interstitial B at the coincidence interface of tetragonal MoSi2(110) with β-Si3N4(0001), one solute atom per 0.53 nm², with Si3N4 strained 3.1% and 2.8% to fit a 3:1 surface-cell match at 29.9° rotation
functional: DFT (PBEsol)
remark: not checked against measurements; an idealized interface, with no sites tried inside the Si3N4
segregation energy from an interstitial site in bulk MoSi2 (negative if bound) (most stable site): -3.16 eV

interstitial hydrogen atom at the commensurate interface between tetragonal MoSi2(110) and the N-terminated (0001) surface of WC-type TaN, most stable interstitial site, 0.71 nm² per solute atom, 4:9 coincidence of surface unit cells, 0.1° in-plane rotation, strain in TaN of 2.8% and 2.5%
functional: r2SCAN meta-GGA
remark: not checked against measurements; an idealized interface, with no sites tried inside the TaN
segregation energy from an interstitial site in bulk MoSi2 (negative if bound): -1.92 eV

interstitial B at the coincidence interface of tetragonal MoSi2(110) with N-terminated TiN(111), one solute atom per 0.71 nm², matched at 4:9 surface cells, rotated by 0.1°, TiN strained by 0.9% and 0.6%
functional: r2SCAN meta-GGA
remark: not checked against measurements; an idealized interface, with no sites tried inside the TiN
segregation energy from an interstitial site in bulk MoSi2 (negative if bound) (most stable site): -2.98 eV

interstitial B at the (112)[1-10] symmetric tilt grain boundary in C11b MoSi2, one solute atom per 0.82 nm²
functional: r2SCAN meta-GGA
remark: not checked against measurements
segregation energy from an interstitial site in bulk MoSi2 (negative if bound) (most stable site): -1.72 eV

interstitial N at the coincidence interface of tetragonal MoSi2(110) with Ru(0001), 7:19 surface-cell matching with a 4.2° twist, ruthenium strained in plane by 1.6% and 1.3%, one interstitial solute per 1.24 nm² at its most stable site
functional: r2SCAN meta-GGA
remark: not checked against measurements; an idealized interface, with no sites tried inside the Ru
segregation energy from an interstitial site in bulk MoSi2 (negative if bound): -2.54 eV

interstitial N at the metastable form of the coincidence interface of tetragonal MoSi2(110) with O-terminated α-quartz SiO2(0001), one solute atom per 1.59 nm², with SiO2 strained 4.4% and 4% to fit a 9:7 surface-cell match at 19° rotation
functional: r2SCAN meta-GGA
remark: not checked against measurements; an idealized interface, with no sites tried inside the SiO2; the partner has distorted; the clean interface may be only metastable; may not be fully relaxed; the host has moments that may be an artifact
segregation energy from an interstitial site in bulk MoSi2 (negative if bound) (most stable site): -4.50 eV